Calculated properties

- MgCN2 (space group P63/mmc): r2SCAN electron band mass 0.75 m_e
- ScCo2IrB (space group P4/mmm): r2SCAN average Bader charge of Sc 1.66 e, average Bader charge of Co -0.08 e, average Bader charge of Ir -1.15 e, average Bader charge of B -0.34 e
- Gd2HgO4 (space group C2/m): r2SCAN Weiss temperature -19 K
- WCrAl (space group P3m1): r2SCAN worst-axis ρ0λ 140 ×10⁻¹⁶ Ω m²
- Rb2CuMnBr6 (space group I4/mmm): r²SCAN+U+rVV10 total magnetic moment per atom 0.40 Bohr magnetons per atom
- Ni8Rh (space group I4/mmm): r2SCAN local magnetic moment on Rh 0.86 Bohr magnetons
- Ti3VAl2 (space group Cmmm): r²SCAN + SOC μ_orb of V (spins ∥ b) -0.014 Bohr magnetons, orbital moment per V atom (M ∥ c) -0.014 Bohr magnetons
- Li2AgSbS4 (space group I-4): r2SCAN calculated Eg^dir 1.75 eV, calculated energy gap including spin-orbit interaction 1.74 eV
- C6H8Cl2N4S2 (space group P21/c): r²SCAN+rVV10 average atomic basin volume of carbon from Bader analysis 9.1 Å^3, average atomic basin volume of hydrogen from Bader analysis 3.5 Å^3, average atomic basin volume of nitrogen from Bader analysis 14.1 Å^3, average atomic basin volume of sulfur from Bader analysis 22.3 Å^3, average atomic basin volume of chlorine from Bader analysis 33.6 Å^3
- ScZrGa4 (space group Imm2): r2SCAN average Bader charge of Sc 1.45 e, average Bader charge of Zr 1.27 e, average Bader charge of Ga -0.68 e
- Li2Nb2OsIrGa2 (space group P-4m2): r2SCAN bare plasma frequency ωpl 3.72 eV, RMS Fermi velocity 3.61 ×10⁵ m/s, ρλ 13.6 ×10⁻¹⁶ Ω m², minimum plasma frequency 3.66 eV, maximum plasma frequency 3.75 eV, best-axis ρλ 13.4 ×10⁻¹⁶ Ω m²
- Hf3Fe2Ir (space group P4/mmm): r2SCAN unscreened intraband plasma energy 4.19 eV, lowest unscreened intraband plasma energy over electric-field directions 4.06 eV, lowest plasmon energy 15.84 eV, opaque-surface solar absorptance α_sol 47 %, daylight transmittance of a 10 nm film 24 %, hyperbolic bandwidth 0.00 eV
- Rb2CuI3 (space group C2/c): r²SCAN+rVV10 Rb 4p orbital occupancy per atom 6.0, rubidium 4p band centre (filled states only, valence band top at zero) -11.01 eV, Cu 3d orbital occupancy per atom 9.9, copper 3d band centre (filled states only, valence band top at zero) -1.00 eV, I 5p orbital occupancy per atom 5.6, iodine 5p band centre (filled states only, valence band top at zero) -2.34 eV
- NbMoSi4 (space group P2): r2SCAN C11 403 GPa, C12 102 GPa, C13 71.7 GPa, C22 461 GPa, C23 110 GPa, C33 385 GPa
- caesium trifluoride (space group R-3m): r²SCAN + SOC SOC-induced valence-band spin splitting 0.00 meV, valence-band spin-splitting strength αv 0.00 eV Å, conduction-electron spin splitting 0.00 meV, spin-splitting strength α in the conduction band 0.00 eV Å
- KLiBiCl5 (space group C2/c): r²SCAN+rVV10 average Bader charge of K 0.88 e, average Bader charge of Li 0.90 e, average Bader charge of Bi 1.78 e, average Bader charge of Cl -0.71 e